When an O atom (bonded to 2 In and 2 Zn; 1.87 Å from the defect) at an O vacancy (charge +2; the missing O was bonded to 1 In and 3 Zn; nearest metals Zn at 2.0 Å, Zn at 2.0 Å, Zn at 2.3 Å, In at 2.7 Å and In at 3.3 Å) in amorphous In-Zn oxide (In:Zn = 2:1) is calculated with DFT (r2SCAN) (remark: such values missed their lab check; a learned potential made the glass), the electric quadrupole coupling constant C_Q of the O-17 nucleus is 2.27 MHz and the η_Q is 0.52.
When an O atom (bonded to 4 In; 2.68 Å from the defect) at interstitial H (charge -1; as H on metal; nearest metals Ga at 1.6 Å, In at 1.8 Å, Ga at 3.3 Å, In at 3.3 Å and In at 3.5 Å) in amorphous In-Ga oxide (In:Ga = 1:1) is calculated with LAK on r²SCAN geometries (remark: such values missed their lab check; a learned potential made the glass; usually not the lowest form at this charge; includes a lasting rearrangement of the glass), the electric quadrupole coupling constant C_Q of the O-17 nucleus is -1.97 MHz.